First-principles data

MgHfRh₄Zn₂ [P4/mmm, #123], P4/mmm order with 67% unlike pairs | DFT-PBEsol | V/N: 14.3 Å³ per atom
RuPt₃Al₄ [P4/mmm, #123] | DFT-PBEsol | single-crystal elastic constant C33: 243.9 GPa | single-crystal elastic constant C44: 99.36 GPa | VRH Poisson's ratio: 0.335 | polycrystalline P-wave velocity: 5.149 km s⁻¹ | transverse acoustic velocity vT in polycrystalline form: 2.567 km s⁻¹ | θD from the mean sound velocity: 356.2 K
Al₅Sc₃ [Cmmm, #65] | DFT-HSE06 | bulk modulus B: 84 GPa
Mg3GaN3 [P63/mmc] | DFT-r2SCAN | bulk modulus B: 102 GPa
Re₄FeAl₅ [P4/mmm, #123] | PET-OMat-S (machine-learned potential) | heat of formation: -0.05 eV per atom
La₄HfZrO₁₀ [Amm2, #38] | DFT-r2SCAN | heat of formation: -3.76 eV per atom
Sc4AsSe3 [I4/mmm] | DFT-PBEsol | single-crystal elastic constant C33: 202.4 GPa | single-crystal elastic constant C44: 31.56 GPa | VRH Poisson's ratio: 0.269 | polycrystalline P-wave velocity: 5.493 km s⁻¹ | transverse acoustic velocity vT in polycrystalline form: 3.086 km s⁻¹ | θD from the mean sound velocity: 378.6 K
MgSn₃PbSe₅ [Cm, #8], -0.5% uniaxial strain along [001] | DFT-HSE06 | calculated bandgap: 0.45 eV